{"compound": "single Al adatom at an A-type step on Al(111) with 50% Mg in the edge row, at every other site", "method": "RPBE", "remark": "the same calculation in r2SCAN+rVV10 missed its lab check on metal adatoms; the adatom is metastable, as it's lower once it enters or rearranges the surface; the added element's arrangement is assumed", "E_ads at the step foot (vs. free atom, negative = bound) [eV]": -3.002}
{"compound": "Zr monomer at a close-packed step on Rh(100)", "method": "RPBE", "remark": "the same calculation in r2SCAN+rVV10 missed its lab check on metal adatoms", "E_ads at the step foot (vs. free atom, negative = bound) [eV]": -7.887}